A Te-on-O substitution in low quartz (silica) (charge 0, atom: O with 2 Si at 1.61 to 1.62 Å, 4.9 Å from the defect) was studied in PBEsol ΔSCF on r²SCAN geometries (remark: such values missed their lab check), where its change in oxygen 1s binding energy from its perfect-crystal value equals -0.16 eV. Within CCSD(T)//ωB97X-D3(BJ), the gas-phase dissociative ionization e⁻ + CF3CHFCHF2 → CHF2CHCF3 + F⁺ + 2 e⁻ (parent molecule: 1,1,1,2,3,3-hexafluoropropane) is found to have a thermochemical onset at 0 K of 22.02 eV. Within scalar-relativistic ωB97M-V, a pair of neutral La and Ta atoms in vacuum (lowest electronic state found, relative to the separate atoms) (remark: not checked against measurements; lacks spin-orbit coupling, which matters here) is found to have an interatomic potential energy U(r) at r = 1.1 Å of 193.1 eV, an interatomic potential energy U(r) at r = 1.2 Å of 124.7 eV, an interatomic potential energy U(r) at r = 1.3 Å of 80.26 eV, an interatomic potential energy U(r) at r = 1.4 Å of 51.24 eV, an interatomic potential energy U(r) at r = 1.5 Å of 31.70 eV and an interatomic potential energy U(r) at r = 1.6 Å of 18.92 eV. The band of the rock of NH2 bonded to Mo (one mode per cell) at the reacting site after the step N-MoF5* + NH3 → N-MoF4(NH2)* + HF (earlier: MoF6 binds at N-H and loses F as HF; one surface proton had also moved) on (0001) surface of β-Si3N4 bearing 6.0 NH2 and 6.0 NH per square nanometer (1.5 nm² cell) was studied in DFT (PBEsol) (remark: not checked against measurements; the product may have lower forms), where its infrared intensity per cell for polarization perpendicular to the surface equals 20 km/mol. Interstitial Cu in trigonal W2C (ditungsten carbide) (P-31m, #162) was studied in optB86b-vdW on r²SCAN geometries (remark: not checked against measurements), where its heat of solution of Cu from bulk copper equals 3.18 eV. Within ωB97M-V//ωB97X-D3(BJ), the gas-phase dissociation MoCl2(CO)3⁻ → MoCl(CO)3 + Cl⁻ (remark: not checked against measurements) is found to have a ΔE of dissociation at 0 K of 2.64 eV. Within r²SCAN+rVV10, HfO2 in the monoclinic P21/c structure, cation sublattice 12.5% occupied by Mo and 6.25% vacant to compensate the dopant charge (stress-free, one quasi-random Hf26Mo4O64 cell) (remark: not checked against measurements) is found to have a shortest cell edge in the pseudocubic setting of 5.055 Å, an intermediate pseudo-cubic cell parameter of 5.155 Å and a longest pseudocubic axis of 5.281 Å. an a-Al2O3 film with TaN(001) top and bottom electrodes and 4.8 × 10¹⁴ extra O atoms/cm² was studied in r2SCAN meta-GGA (remark: one small model of the interface), where its number of electrons gained by the electrode per unit interface area from Bader analysis equals -5.35 per nm². Within ωB97M-V//ωB97X-D3(BJ), the gas-phase dissociative ionization e⁻ + Sc(MeCp)3 → Sc(MeCp)2⁺ + MeCp + 2 e⁻ (remark: not checked against measurements) is found to have a thermochemical onset at 0 K of 7.99 eV. Within DFT (PBEsol), hexagonal CaCd2 (P6_3/mmc, #194) (r2SCAN structure) is found to have a ballistic conductance per unit area across the (0001) plane of 0.419 ×10¹⁵ S/m², a ballistic conductance per unit area across the (10-10) plane of 0.411 ×10¹⁵ S/m², a ballistic conductance per unit area across the (11-20) plane of 0.433 ×10¹⁵ S/m² and a ballistic conductance per unit area across the (10-11) plane of 0.441 ×10¹⁵ S/m². O adatom on fcc Al(111), one per surface cell (111 Å² surface cell) was studied in r2SCAN meta-GGA, where its d_Al-O (mean, added atom–substrate bonds) equals 1.84 Å. The initial uptake of (cyclopentadienyl)tris(dimethylamido)hafnium after the inhibitor butyl(dimethylamino)dimethylsilane (100 Pa; a full layer wherever it stays) on Cu(111) (clean) vs. a-HfO2 (6.7 OH nm⁻²) (precursor at 10 Pa) was studied in transition-state theory on rev-vdW-DF2//r²SCAN+rVV10 (no better than guessing on published processes) (remark: this method missed its lab check on sticking probabilities; first steps on ideal surfaces, not a film's selectivity; one patch of a glass that a learned potential made; this approach missed its lab check on selectivity; uptake on Cu(111) is rough), where its log10 of the ratio of the uptake rate on Cu(111) to that on HfO2 at 150 °C equals -1.6, its log10 of the ratio of the uptake rate on Cu(111) to that on HfO2 at 250 °C equals -2.5 and its log10 of the ratio of the uptake rate on Cu(111) to that on HfO2 at 350 °C equals -2.8.